First-principles data

formula	space group	system	functional	remark	result	expt.
ordered GaP0.5Sb0.5	#156	+1% uniaxial strain along [1-100]	DFT (LDA)	-	density of electronic states g(E) within roughly 0.2 eV on either side of the Fermi level 0.057 states/eV per atom	-
CuZnSn2O6	R3	-	DFT-PBEsol	-	density of electronic states g(E) within roughly 0.2 eV on either side of the Fermi level 0.407 states/eV per atom; spin polarization ratio near the Fermi energy -99.97 %; largest atomic spin magnetic moment 0.636 Bohr magnetons	-
Mo2NbHf	#123	-	WC	-	density of electronic states g(E) within roughly 0.2 eV on either side of the Fermi level 1.108 states/eV per atom; average band velocity magnitude at EF 4.725 10⁵ m/s	-
GaGe	#36	-	DFT (LDA)	-	density of electronic states g(E) within roughly 0.2 eV on either side of the Fermi level 0.166 states/eV per atom; average band velocity magnitude at EF 10.46 10⁵ m/s	-
RuW2	#123	on the lattice of Ta2Ru	DFT-r2SCAN	-	density of electronic states g(E) within roughly 0.2 eV on either side of the Fermi level 1.352 states/eV per atom; directionally averaged bare plasma frequency 4.174 eV; basal-plane Drude plasma energy ħω_p 4.456 eV; Drude plasma energy ħω_p along the c axis 3.543 eV; ρ0λ averaged over transport directions 9.409 10⁻¹⁶ Ω m²; ρλ perpendicular to the c-axis 8.088 10⁻¹⁶ Ω m²	-
AlSc2P	#63	-	HISS	-	density of electronic states g(E) within roughly 0.2 eV on either side of the Fermi level 0.273 states/eV per atom	-
CrMoV2	#225	-0.75% uniaxial strain along [110]	DFT (LDA)	-	density of electronic states g(E) within roughly 0.2 eV on either side of the Fermi level 0.729 states/eV per atom; average band velocity magnitude at EF 5.780 10⁵ m/s; E_strained − E_unstrained 0.380 meV atom⁻¹; uniaxial stress σ (positive in tension) -1.274 GPa	-
AuVZr	#129	at 2.5 GPa	WC	-	density of electronic states g(E) within roughly 0.2 eV on either side of the Fermi level 1.057 states/eV per atom	-
TiZr4	R-3m	-	DFT-HSE06	-	density of electronic states g(E) within roughly 0.2 eV on either side of the Fermi level 1.422 states/eV per atom	-
Zr2Hf2CoIrSi4	C222	-	HSE12s	-	density of electronic states g(E) within roughly 0.2 eV on either side of the Fermi level 0.413 states/eV per atom; spin polarization ratio near the Fermi energy 13.76 %; largest atomic spin magnetic moment 1.986 Bohr magnetons	-
Heusler SnCo2Mn	-	-3% uniaxial strain along [110]	r²SCAN+rVV10	-	density of electronic states g(E) within roughly 0.2 eV on either side of the Fermi level 0.389 states/eV per atom; average band velocity magnitude at EF 5.162 10⁵ m/s; spin polarization ratio near the Fermi energy 31.20 %; largest atomic spin magnetic moment 3.409 Bohr magnetons; E_strained − E_unstrained 9.300 meV atom⁻¹; uniaxial stress σ (positive in tension) -7.626 GPa	unstrained SnCo2Mn (L2_1, Fm-3m): ordered moment 3.6 μB (for Mn)
Pd4Ta	#87	-	DFT-PBEsol	-	density of electronic states g(E) within roughly 0.2 eV on either side of the Fermi level 0.822 states/eV per atom; isotropic shear modulus μ (Hill approximation) 78.51 GPa; isotropic Young's modulus in the Voigt–Reuss–Hill (VRH) scheme 211.1 GPa; elastic constant C11 310.6 GPa; elastic constant C12 164.2 GPa; elastic constant C13 197.3 GPa	-
AgZn4Y	#216	-	DFT (LDA)	-	density of electronic states g(E) within roughly 0.2 eV on either side of the Fermi level 0.551 states/eV per atom	-
InPdMg2	#123	-	DFT-r2SCAN	-	density of electronic states g(E) within roughly 0.2 eV on either side of the Fermi level 0.300 states/eV per atom; average band velocity magnitude at EF 10.60 10⁵ m/s; directionally averaged bare plasma frequency 7.419 eV; basal-plane Drude plasma energy ħω_p 7.254 eV; Drude plasma energy ħω_p along the c axis 7.739 eV; ρ0λ averaged over transport directions 10.36 10⁻¹⁶ Ω m²	-
InRh2Ti	#225	on the lattice of MgRh2In	DFT-PBEsol	-	density of electronic states g(E) within roughly 0.2 eV on either side of the Fermi level 0.937 states/eV per atom; average band velocity magnitude at EF 2.469 10⁵ m/s	-
Ta2Se	P4/nmm	-0.8% uniaxial strain along [110]	r²SCAN+D3(BJ)	-	density of electronic states g(E) within roughly 0.2 eV on either side of the Fermi level 0.611 states/eV per atom; E_strained − E_unstrained 1.079 meV atom⁻¹; uniaxial stress σ (positive in tension) -2.208 GPa	-
PtIrBa2O6	#225	-	DFT (LDA)	not the ground state	density of electronic states g(E) within roughly 0.2 eV on either side of the Fermi level 0.889 states/eV per atom; spin polarization ratio near the Fermi energy -27.61 %; largest atomic spin magnetic moment 0.831 Bohr magnetons	-
MnCoSi4	P4/mmm	on the lattice of MnOsSi4	r²SCAN+SOC	-	density of electronic states g(E) within roughly 0.2 eV on either side of the Fermi level 0.622 states/eV per atom	-
LaGe5	#71	+1.5% biaxial strain in the (100) plane	DFT-PBEsol	-	density of electronic states g(E) within roughly 0.2 eV on either side of the Fermi level 0.435 states/eV per atom; E_strained − E_unstrained 3.849 meV atom⁻¹; average of the two in-plane principal stresses (tension taken as positive) 1.984 GPa	-
CaIrGaSi	R3m	on the lattice of CaIrGaAl	DFT-r2SCAN	-	density of electronic states g(E) within roughly 0.2 eV on either side of the Fermi level 0.429 states/eV per atom; average band velocity magnitude at EF 6.557 10⁵ m/s; directionally averaged bare plasma frequency 5.071 eV; basal-plane Drude plasma energy ħω_p 5.503 eV; Drude plasma energy ħω_p along the c axis 4.072 eV; ρ0λ averaged over transport directions 13.72 10⁻¹⁶ Ω m²	-
Zr3Ti3Ge2P	P-62m	-	DFT-HSE06	-	density of electronic states g(E) within roughly 0.2 eV on either side of the Fermi level 0.203 states/eV per atom	-
TaMo3	Immm	+3% shear strain between [010] and [001]	MVS	-	density of electronic states g(E) within roughly 0.2 eV on either side of the Fermi level 0.436 states/eV per atom; average band velocity magnitude at EF 7.388 10⁵ m/s	-
Mo2W	#2	-	MVS	-	density of electronic states g(E) within roughly 0.2 eV on either side of the Fermi level 0.509 states/eV per atom	-
GeNb2GaSb2	#115	-	DFT-r2SCAN	-	density of electronic states g(E) within roughly 0.2 eV on either side of the Fermi level 0.324 states/eV per atom	-
AlSnMn	#131	on the lattice of MnGaAl	AM05	-	density of electronic states g(E) within roughly 0.2 eV on either side of the Fermi level 0.620 states/eV per atom; spin polarization ratio near the Fermi energy 10.92 %; largest atomic spin magnetic moment 1.229 Bohr magnetons	-
WRu2Ge	P4/mmm	-	DFT-r2SCAN	-	density of electronic states g(E) within roughly 0.2 eV on either side of the Fermi level 0.600 states/eV per atom; average band velocity magnitude at EF 5.163 10⁵ m/s; directionally averaged bare plasma frequency 6.404 eV; basal-plane Drude plasma energy ħω_p 7.039 eV; Drude plasma energy ħω_p along the c axis 4.893 eV; ρ0λ averaged over transport directions 7.997 10⁻¹⁶ Ω m²	-
RuB2	Pmmn	-	TPSS	-	density of electronic states g(E) within roughly 0.2 eV on either side of the Fermi level 0.206 states/eV per atom	-
RuTi2B2	#127	-	vdW-DF-cx	-	density of electronic states g(E) within roughly 0.2 eV on either side of the Fermi level 0.211 states/eV per atom	-
MgLu3O	Pm-3m	+3% biaxial strain in the (111) plane	DFT (LDA)	-	density of electronic states g(E) within roughly 0.2 eV on either side of the Fermi level 0.610 states/eV per atom	-
Co3HoB2	#191	+3% uniaxial strain along [11-20]	OFR2	doubtful	density of electronic states g(E) within roughly 0.2 eV on either side of the Fermi level 0.576 states/eV per atom; spin polarization ratio near the Fermi energy -25.70 %	-
Ti3Te5Se	#146	-	BEEF-vdW	-	density of electronic states g(E) within roughly 0.2 eV on either side of the Fermi level 0.476 states/eV per atom	-
Au2ScYGe2	#156	-	PBEsol+SOC	-	density of electronic states g(E) within roughly 0.2 eV on either side of the Fermi level 0.290 states/eV per atom	-